DFT results

missing Si atom near the SiO2/4H-SiC(1-100) interface, distance to interface 1: 3.7 Å, within 4H-SiC, site coordination: 4 C
functional: TASK
remark: one site in one model; the same calculation in HSE06 missed its lab check
trap energy ET − EV for the -1/-2 transition, with EV of 4H-SiC: 1.83 eV
trap energy ET − EV for the -2/-3 transition, with EV of 4H-SiC: 2.52 eV